First-principles data

Formula	Symmetry	Case	Functional	Remark	Calculated bandgap [eV]
AlAu2Ta	P6_3/mmc	-	HSEsol	-	0.00
Rh3WTi2	P4/mmm	-	r2SCAN	-	0.00
Cu2KSbSe4	I-42m	-	HISS	doubtful: it relaxed to a cell whose proportions differ from the given one's by over 8%	1.74
Sc3YC2	R-3m	-	MS-B86bl	-	0.00
CsCl-type InRh	-	-	SCAN	-	0.00
WCu3Al4	Cmmm	-	HSE12s+SOC	-	0.00
Pt5V	P4/mmm	-	TM	-	0.00
GeSi3	Pmmn	-	r2SCAN	-	0.74
AgRbO2	C2/c	-	r2SCAN	-	1.59
NaNO3	R32	-	HSE06	-	4.98
KBr2	C2/m	+4.5% biaxial strain in (100), no Poisson relaxation	r2SCAN	doubtful: this method may have relaxed the cell to another structure than the given one	2.38
AgBa2As	R-3m	-	HSE06	-	1.24
AlLaH6	Fm-3m	-	DD-RSH-CAM	-	4.24
SnCu2BeTe4	I-4	ε_[100] = -1.6%, uniaxial	HISS	-	1.20
ordered In0.75Al0.25As	P3m1	+0.75% (0001) biaxial strain	HSE06	-	0.79
KHS	P2_1/m	-	HSE06	-	4.37
Sn2HfO6	P-31m	-	HSE06	-	4.78
GaSbO4	P2_1/c	-	HSE06	-	3.20
LiNa5O6	R32	-	r2SCAN+D3(BJ)-ATM	-	2.24
Mg3ZnSeTe2S	Pm	-	r2SCAN	-	2.08
V3ZrC4	Pmm2	using the TiV3C4 cell parameters	HSE06	-	0.00
AlTiRu	I4mm	-	TM	-	0.00
RuMnTaTi	Cmm2	-	HSE06	-	0.00
ordered GaSe0.5S0.5	Cm	-	LDA	-	0.98